DFT results

(11-20)-oriented NiCoO2 surface (R-3m, #166), d_slab = 8.3 Å | DFT-PBE | density of states within about 0.2 eV of the Fermi energy: 0.657 states/eV per atom
(100)-oriented LiZrSiP surface (P4/nmm, #129), d_slab = 7.1 Å | DFT-PBE | density of states within about 0.2 eV of the Fermi energy: 0.412 states/eV per atom
Ta2TiC3 (Immm, #71) | DFT-PBEsol | density of states within about 0.2 eV of the Fermi energy: 0.306 states/eV per atom
LaCu2Si2 (I4/mmm), (100) surface, 8.2 Å film | DFT-PBEsol | density of states within about 0.2 eV of the Fermi energy: 0.462 states/eV per atom
(100)-oriented ZrTiSi2 surface (Pmn21, #31), d_slab = 7.4 Å | DFT (LDA) | density of states within about 0.2 eV of the Fermi energy: 0.618 states/eV per atom
Pd3PtTe4, thin (10-10)-oriented layer, ~7 Å thick | r2SCAN+D3(BJ)-ATM | density of states within about 0.2 eV of the Fermi energy: 0.463 states/eV per atom
(101)-oriented RuNiSi4 surface (P4/mmm, #123), d_slab = 9.5 Å | r2SCAN+rVV10 | density of states within about 0.2 eV of the Fermi energy: 0.474 states/eV per atom
Al2Cd, (100) film, about 9 Å thick ({110} on the underlying cubic axes), with In for the outermost Cd | DFT-PBE (remark: doubtful) | density of states within about 0.2 eV of the Fermi energy: 0.439 states/eV per atom
TiSi2, thin (001)-oriented layer, ~8 Å thick | DFT-PBEsol | density of states within about 0.2 eV of the Fermi energy: 0.773 states/eV per atom
PtNiSi2 (P4mm), (110) surface, 6.9 Å film | DFT (LDA) (remark: doubtful) | density of states within about 0.2 eV of the Fermi energy: 0.246 states/eV per atom
(001)-oriented CoNiGeSi surface (P21/m, #11), d_slab = 17.5 Å | DFT (LDA) | density of states within about 0.2 eV of the Fermi energy: 0.461 states/eV per atom
(11-20)-oriented Nb2MoCN2 surface (P-6m2, #187), d_slab = 7.4 Å | DFT-r2SCAN | density of states within about 0.2 eV of the Fermi energy: 0.557 states/eV per atom
Ti3CN2 (P-3m1) | DFT-PBEsol | density of states within about 0.2 eV of the Fermi energy: 0.375 states/eV per atom
Zr2NbN3 (P-3m1, #164) | DFT-PBE | density of states within about 0.2 eV of the Fermi energy: 0.378 states/eV per atom
(010)-oriented TiMo surface (Cmmm, #65), d_slab = 14.0 Å | DFT-PBE | density of states within about 0.2 eV of the Fermi energy: 1.242 states/eV per atom
(110)-oriented LiIrGa2 surface (Fm-3m, #225), d_slab = 4.3 Å | DFT-PBEsol | density of states within about 0.2 eV of the Fermi energy: 0.435 states/eV per atom
(11-20)-oriented Si2CGe surface (P3m1, #156), d_slab = 5.1 Å | DFT-PBE | density of states within about 0.2 eV of the Fermi energy: 0.424 states/eV per atom
WMoSi4 (P21/m), (010) surface, 6.8 Å film | DFT-r2SCAN | density of states within about 0.2 eV of the Fermi energy: 0.589 states/eV per atom
SrMgScCd, thin (110)-oriented layer, ~8 Å thick | MS2 | density of states within about 0.2 eV of the Fermi energy: 1.104 states/eV per atom
(010)-oriented MgSb2 surface (P21/m, #11), d_slab = 6.0 Å | optB88-vdW | density of states within about 0.2 eV of the Fermi energy: 0.346 states/eV per atom
Au3AgIn (P3m1), (11-20) surface, 4.6 Å film | DFT (LDA) (remark: doubtful) | density of states within about 0.2 eV of the Fermi energy: 0.273 states/eV per atom
TiSnSSe3 (Cm, #8), free-standing 2D crystal, 1-layer-thick film | DFT (LDA) | density of states within about 0.2 eV of the Fermi energy: 0.198 states/eV per atom
(101)-oriented TiV4Si3 surface (I4/mcm, #140), d_slab = 10.6 Å | DFT-r2SCAN | density of states within about 0.2 eV of the Fermi energy: 0.751 states/eV per atom
(100)-oriented PaSb2 surface (P4/nmm, #129), d_slab = 4.3 Å | DFT-r2SCAN | density of states within about 0.2 eV of the Fermi energy: 1.000 states/eV per atom